Within HSE06, substitutional germanium on the arsenic site (Ge_As) in Ba2Au2SnAs (space group P-6m2, No. 187) (substitution level 1/4) is found to have an electronic DOS in a window of about ±0.4 eV centered on the Fermi energy of 0.448 states/eV per atom. Within r2SCAN, the Pd5Sn(100) surface (space group C2/m, No. 12) (film thickness 12.4 Å) is found to have an average nearest-neighbor distance of 2.732 Å, a separation of the film's two opposite outermost atomic planes of 10.90 Å and a shortest interatomic distance of 2.697 Å. Within PBEsol, the (10-10) surface of MnNi5 (space group P-62m) (3.7 Å film) is found to have a WF of 4.6 eV. Substitutional phosphorus on the sulfur site (P_S) (site 4 of 4) in weissbergite (TlSbS2) (space group P-1, No. 2) (substitution level 1/16) was studied in HSE06 (remark: doubtful: it includes the strain energy of another functional's geometry), where its ΔE_sub equals 2.3 eV. Within LDA, the MgRuGa2(010) surface (space group P21/c, No. 14) (film thickness 3.7 Å) (remark: doubtful: it includes the strain energy of another functional's geometry) is found to have a surface energy γ of 1.6 J/m2. Rh14SiGe (space group Fmm2, No. 42) was studied in TM (remark: doubtful: it includes the strain energy of another functional's geometry), where its energy relative to the composition-weighted average of Rh7Ge and Rh7Si in their Pmm2 forms equals -0.247 meV per atom. In3GaAl2As5P (space group Cm, No. 8) was studied in r2SCAN, where its theoretical band-gap energy equals 1.0 eV. Y2Sc2In3N7 (space group C2/m, No. 12) was studied in r2SCAN, where its cell parameter a equals 5.754 Å, its lattice parameter b equals 3.322 Å and its unit cell dimension c equals 18.89 Å. Within r2SCAN, MgPb7Se7S (space group Cm, No. 8) is found to have an electron band mass of 0.20 m₀. Within r2SCAN, the CdSnSb2(110) surface (space group I-42d, No. 122) (film thickness 9.2 Å) is found to have an average nearest-neighbor distance of 2.800 Å, a separation of the film's two opposite outermost atomic planes of 7.845 Å and a shortest interatomic distance of 2.739 Å. Within TASK, substitutional selenium on the tellurium site (Se_Te) (3-fold site) in KHTe (space group P1, No. 1) (x_Se = 16.7%) is found to have a theoretical largest energy gap near the Fermi level of 0.827 eV and a theoretical electronic gap between occupied and empty levels of 0.827 eV. Sr4RuGaO8 (space group Cmmm, No. 65) was studied in HLE16 (remark: not the ground state), where its largest on-site spin moment equals 2.061 μB. Within PBEsol, the CaMg3Zn(001) surface (space group P21/m, No. 11) (film thickness 7.8 Å) is found to have a surface energy γ of 0.7 J/m2. Within r2SCAN, Au16Cu15Mo (space group I4/mmm, No. 139) is found to have a cell parameter a of 8.203 Å and a unit cell dimension c of 13.98 Å. Within r2SCAN, the neutral copper vacancy (V_Cu) (8-fold site) in MnCu3Al4 (space group P4/mmm, No. 123) (cell size N_atoms = 32) is found to have an electronic DOS in a window of about ±0.4 eV centered on the Fermi energy of 0.261 states/eV per atom, a near-E_F spin polarization of -14.65 %, a net μ_spin per cell of 11.83 μB and a largest on-site spin moment of 3.150 μB. Substitutional aluminum on the mercury site (Al_Hg) in HgZn3O4 (space group Pmn21, No. 31) (substitution level 1/4) was studied in PBEsol, where its ΔE_sub equals -5.9 eV. the Ba3SrPt3(0001) surface (space group R-3, No. 148) (film thickness 12.0 Å) was studied in r2SCAN+SOC, where its theoretical band-gap energy equals 0.0 eV. Within MACE-MPA-0 (machine-learned potential), the neutral scandium vacancy (V_Sc) in ScPt2Zn3 (space group P6/mmm, No. 191) (36-atom supercell, referenced to the pure elements) is found to have a formation energy E_f of 3.8 eV. Within PBEsol+D3(BJ), the SrH4N2(001) surface (space group I41/amd, No. 141) (film thickness 10.9 Å) is found to have a theoretical band-gap energy of 2.1 eV. A neutral As vacancy (site 3 of 4) in a sheet of SiAs2 (48-atom cell) was studied in r2SCAN+rVV10, where its ionisation energy equals 5.5 eV. Sc3Ru2Au (space group P4/mmm, No. 123) was studied in MACE-MPA-0 (machine-learned potential), where its Voigt–Reuss–Hill shear modulus equals 54.90 GPa, its aggregate Young's modulus Y (VRH) equals 142.8 GPa, its elastic stiffness coefficient c11 equals 228.6 GPa, its elastic stiffness coefficient c12 equals 66.82 GPa, its elastic stiffness coefficient c13 equals 80.35 GPa and its elastic stiffness coefficient c33 equals 167.8 GPa. Within PET-OMAD-S (machine-learned potential), CsRb3Sr4Sb4 (space group I4mm, No. 107) is found to have a Voigt–Reuss–Hill shear modulus of 6.57 GPa, an aggregate Young's modulus Y (VRH) of 17.33 GPa, a maximum phonon frequency at Γ (simulation cell) of 149.7 cm^-1, an energy relative to the composition-weighted average of RbSrSb and CsSrSb in their P4/nmm forms of 0.699 meV per atom, a Voigt-Reuss-Hill Poisson ratio ν_VRH of 0.319 and a polycrystalline P-wave velocity of 2.553 km/s. Within MACE-MPA-0 (machine-learned potential), substitutional bismuth on the calcium site (Bi_Ca) in orthorhombic CaSnO3 (substitution level 1/8) is found to have a ΔE_sub of 4.5 eV. A (11-20)-cut slab of BaCdOS (ca. 8 Å thick, in the ordered crystal's own setting, outermost Ba sites occupied by Sr) was studied in HISS+SOC, where its theoretical band-gap energy equals 3.7 eV. Bi substituting for Te in AgAlTe2 (space group I-42d) (1 in 16) was studied in r2SCAN, where its net μ_spin per cell equals 1 μB and its largest on-site spin moment equals 0.257 μB. Within sX-LDA, LiCo2IO6 (space group R3) is found to have a theoretical band-gap energy of 2.7 eV. Within HSE06, HfZrAsP (space group P-3m1, No. 164) (remark: doubtful: it includes the strain energy of another functional's geometry) is found to have a formation enthalpy of -1.4 eV per atom. A neutral Ge vacancy (site 7 of 11) in Sn3Ge11 (space group R3m) (42-atom cell, Ge-rich) was studied in BEEF-vdW (remark: doubtful: it includes the strain energy of another functional's geometry), where its formation energy E_f equals 0.3 eV. Within PET-OMat-S (machine-learned potential), the CoPd(11-20) surface (space group P-6m2, No. 187) (film thickness 5.3 Å) is found to have a surface energy γ of 1.7 J/m2. Neutral indium on the tellurium site (In_Te) in Y10In3Te3 (space group P-62m, No. 189) (cell size N_atoms = 32) was studied in r2SCAN+D3(BJ)-ATM, where its electronic DOS in a window of about ±0.4 eV centered on the Fermi energy equals 0.714 states/eV per atom. The neutral tungsten vacancy (V_W) (next to 3 S and 3 Te) in W2SSeTe2 (space group P3m1, No. 156) (24-atom supercell, referenced to the pure elements) was studied in MACE-MPA-0 (machine-learned potential) (remark: doubtful: it includes the strain energy of another functional's geometry), where its formation energy E_f equals 2.0 eV. the HfZrCoSi2(010) surface (space group C2/m, No. 12) (film thickness 3.8 Å) was studied in HSE06, where its electronic DOS in a window of about ±0.2 eV centered on the Fermi energy equals 0.573 states/eV per atom.